| Crystal | Space group | Functional | Result |
|---|---|---|---|
| Cl11Ge4Li3 | C2, No. 5 | r²SCAN+D4 | energy of formation -1.28 eV/atom |
| CsH3Mg | R-3m, No. 166 | r²SCAN+rVV10 | density 3.27 g/cm³; energy above competing phases -4 meV/atom; cohesive energy 2.28 eV/atom |